formula; system; method; remark; transition level below conduction band (+1/-1) [eV]
Cl dopant at the O site of amorphous Ga-Zn-O with cation ratio Ga:Zn = 2:1; at an O site originally bonded to Ga at 1.84 Å, Ga at 1.88 Å, Zn at 1.96 Å; HISS; "a learned potential made the glass; not checked against measurements; one site in one model; includes a lasting rearrangement of the glass"; -0.03